We ran HSE06 on r2SCAN geometries on an O atom (bonded to 2 In and 2 Zn; 3.09 Å from the defect) at an O vacancy holding one H (charge -1; as H on metal; the missing O was bonded to 2 In and 1 Ga; nearest metals Ga at 1.5 Å, In at 1.8 Å, In at 2.3 Å, Zn at 3.1 Å and Zn at 3.2 Å) in a-InGaZnO4 model prepared by cooling at 3 K/ps (remark: such values missed their lab check; a learned potential made the glass; it may ionize in a larger cell; metals trap two of the electrons, and in HSE06 such forms are almost never as stable as charge +1) and found that its quadrupole coupling C_Q of ¹⁷O is 2.61 MHz.